When Zr3TiNi4In2Sb2 [C2] is calculated with PET-OMat-S (machine-learned potential), the incompressibility is 117 GPa.

We ran SevenNet-0 (machine-learned potential) on InGaB2As4 [P1] and found that its incompressibility is 75 GPa.

We ran PET-OMat-S (machine-learned potential) on CrFe3Ir4 [I4/mmm] and found that its incompressibility is 237 GPa.

We ran rVV10 on Zr2Sn3S7Se3 [Cm] and found that its incompressibility is 34 GPa.

We ran SevenNet-0 (machine-learned potential) on Pb4SeS3 [Cmmm] and found that its incompressibility is 48 GPa.

We ran DFT (PBEsol) on Sc2Cu4Al5Ga [Cmmm] and found that its incompressibility is 110 GPa.

When Ba4Mg4PbGe3 [I4mm] is calculated with r2SCAN meta-GGA, the incompressibility is 34 GPa.

When Zn3GeTe2F6 [C2] is calculated with SevenNet-0 (machine-learned potential), the incompressibility is 35 GPa.